Computed values

| compound | symmetry | system | method | remark | result |
|---|---|---|---|---|---|
| Mo1 Ta2 Ti6 | No. 147 | (11-20) surface plane, 11.8 Å thick film | r²SCAN+SOC | doubtful: it includes the strain energy of another functional's geometry | surface formation energy 2.25 J/m² |
| Ag3 Ga2 Sr1 | No. 2 | neutral interstitial C atom (C_i), 24-atom cell, chemical potentials of the pure elements | PBEsol | - | defect formation enthalpy ΔH_f 2.90 eV |
| Se5 Si1 Y5 | No. 12 | (1 0 0) surface plane, 12.1 Å thick film | LDA | - | density of states N(E) averaged over approximately E_F ± 0.2 eV 0.295 states/eV per atom |
| Be1 Br4 Cu2 | No. 121 | (1 0 0) surface plane, 8.4 Å thick film | SCAN+rVV10 | doubtful: it includes the strain energy of another functional's geometry | surface formation energy 0.23 J/m² |
| Bi2 Cd1 Sn1 | No. 122 | - | PET-MAD-S 1.6 (machine-learned potential) | - | bulk modulus K 38 GPa |
| ordered In0.75Ga0.125Al0.125N | No. 156 | neutral N interstitial (N_i), 32-atom cell, chemical potentials of the pure elements | PBEsol | doubtful | defect formation enthalpy ΔH_f 3.66 eV |
| Ta4FeP | P4/mcc | neutral Fe-on-Ta antisite, 24-atom cell, from the pure elements | AM05 | doubtful: it includes the strain energy of another functional's geometry | defect formation enthalpy ΔH_f 1.20 eV |
| Ni3 Ta1 | No. 194 | neutral antisite Ta on the Ni sublattice (Ta_Ni), 24 atoms/cell | mBEEF | - | density of states N(E) averaged over approximately E_F ± 0.4 eV 0.603 states/eV per atom |